We ran r2SCAN on interstitial Na in zinc-blende AlP (F-43m) and found that its Na–Al nearest-neighbour bond length for charge +1 is 2.55 angstrom.
When interstitial Na in zinc-blende AlAs (F-43m) is calculated with HSE06, the Na–Al nearest-neighbour bond length for charge +1 is 2.64 angstrom.